Computed values

near-interface interstitial H atom in the HfO$_2$-on-GaN(0001) stack, GaN side of interface 2, 0.1 Å in, N face (000$\bar{1}$) against HfO$_2$, bonds to 1 N when q = +1, to 3 Hf when q = -1 by r2SCAN (remark: one site in one model; includes a wider rearrangement of the stack; not converged with the cell's size; the same calculation in HSE06 missed its lab check) -> defect transition level (+1/-1) above E$_V$ of GaN 1.89 eV